Computed values

MACE-MPA-0 (machine-learned potential) gives Ba3AlGaGeSi [Cc] an energy of mixing from Ba3Al2GeSi and Ba3Ga2GeSi in the C2/c structure of -0.802 meV/atom.